Within GGA-PBE, Ba2ScNbO6 (space group P4/mmm) is found to have a formation energy per atom of -3.10 eV per atom.
YInGa₂O₆ (yttrium indium gallium oxide) (space group Cm) (uniaxial [100] strain of -2.4%) was studied in GGA-PBE, where its cell volume per atom equals 12.6 A^3/atom.
Within PET-OMAD-S (machine-learned potential), SnGe (tin germanide) (space group C2/m) ((001) plane strained biaxially by +0.75%) is found to have a lowest optical phonon frequency at Γ (imaginary shown as negative) of 44.20 cm-1.
ZnTe (zinc telluride) was studied in AM05, where its calculated minimum direct band gap equals 1.260 eV. In experiments on ZnTe (F-43m), the band gap is 2.2 eV (sphalerite).
Hf₂ZrTaSi₄ (hafnium zirconium tantalum silicide) (space group Pmm2) was studied in r²SCAN, where its formation energy per atom equals -0.42 eV per atom.
Mg (space group Im3̄m) was studied in r²SCAN, where its density of states within about 0.2 eV of the Fermi energy equals 0.386 states/eV per atom, its ⟨v_F⟩ equals 11.44 10⁵ m/s, its elastic stiffness coefficient c11 equals 39.53 GPa, its elastic stiffness coefficient c12 equals 39.43 GPa and its elastic stiffness coefficient c44 equals 36.14 GPa.
Within PET-MAD-S 1.6+D3(BJ) (machine-learned potential), a 2D sheet of HfZrN₂Br₂ (+6% in-plane uniaxial strain perpendicular to the shortest lattice vector) is found to have an E_strain of 25.31 meV atom⁻¹ and an in-plane uniaxial stress (+ tensile, − compressive) of 7.062 N/m.
ScNbSn₄ intermetallic (space group F222) ((010) plane strained biaxially by +3%) was studied in revPBE, where its cell volume per atom equals 24.1 A^3/atom.
Within LDA, AuCuSn₂ intermetallic (space group P3̄1m) (remark: doubtful: it includes the strain energy of another functional's geometry) is found to have a formation energy per atom of -0.15 eV per atom.
Within GFN1-xTB (tight binding), SnGe₉Si₂ (space group P3m1) (biaxially strained by +2.4% in the (0001) plane, cell otherwise fixed) is found to have an E_strain of 13.18 meV atom⁻¹ and a mean in-plane normal stress in the tension-positive convention of 3.351 GPa.
Within WC, YScN₂ (yttrium scandium nitride) (space group P4/mmm) (+5.4% shear, axes [001] and [110]) is found to have a lowest optical phonon frequency at Γ (imaginary shown as negative) of -183.5 cm-1.
Within GGA-PBE, Sn₂NF₄I (space group Pmmm) is found to have a density of states within about 0.2 eV of the Fermi energy of 0.806 states/eV per atom.
EuZn₅Ga intermetallic (space group P6₃/mmc) was studied in PBE+U, where its magnetic moment equals 1.01 μB per atom.
Fe2Pt3Ni3 (space group P4mm) (-2% uniaxial strain along [001]) was studied in AM05, where its density of states within about 0.2 eV of the Fermi energy equals 0.907 states/eV per atom, its DOS spin polarization near E_F equals -53.93 % and its largest single-site spin moment (m_max) equals 2.987 μ_B.
Within MACE-MPA-0 (machine-learned potential), RbScCuN₂ (rubidium scandium copper nitride) (space group P4̄m2) (+1.8% shear, axes [100] and [001]) is found to have an E_strain of 0.120 meV atom⁻¹ and a shear stress σ_s of 0.110 GPa.
Hf5Al2C3 (space group R-3m) (+0.5% biaxial strain in the (0001) plane) was studied in PET-OMAD-S (machine-learned potential), where its cell volume per atom equals 15.6 A^3/atom.
Ti₂CN (space group P4/mmm) (uniaxial [100] strain of +1%) was studied in GGA-PBE, where its density of states at the Fermi energy equals 0.323 states/eV per atom, its ⟨v_F⟩ equals 5.908 10⁵ m/s, its E_strain equals 1.449 meV atom⁻¹ and its uniaxial stress σ (positive in tension) equals 4.541 GPa.
A 2D sheet of ZrSnS₄ (zirconium tin sulfide) (+3% in-plane uniaxial strain perpendicular to the shortest lattice vector) was studied in PET-MAD-S 1.6+D3(BJ) (machine-learned potential) (remark: without LO-TO splitting), where its highest-frequency Γ mode without LO–TO splitting equals 347 cm-1.
CuAu-I ordered InGaAs₂ (space group P4̄m2) (uniaxial [110] strain of +2%) was studied in GGA-PBEsol (remark: without LO-TO splitting), where its highest-frequency Γ mode without LO–TO splitting equals 235 cm-1.
Within GGA-PBE, ZnSiN₂ (space group R3m) is found to have a lowest optical phonon frequency at Γ (imaginary shown as negative) of 164.3 cm-1.
Within r²SCAN, Ti₃Hf₂C₂N₃ (space group Imm2) ((001) plane strained biaxially by +1%) is found to have a cell volume per atom of 10.9 A^3/atom.
Within rVV10, Y₂Ge₂Te₅ (space group P3̄m1) is found to have an elastic stiffness coefficient c13 of 19.78 GPa, an elastic stiffness coefficient c33 of 51.97 GPa and an elastic stiffness coefficient c44 of 15.88 GPa.
Within SCAN, cubic BaTiO3 (space group Pm-3m) (at 1.5 GPa) is found to have a calculated minimum direct band gap of 2.297 eV. Experiment gives BaTiO3 (Pm-3m) at ambient pressure a band gap of 3.41 eV (thermal gap from high-temperature equilibrium conductivity (above 600 C), conductivity minimum vs PO2).
CoNiAl₂ intermetallic (space group P4/mmm) was studied in BLYP, where its magnetic moment equals 0.12 μB per atom.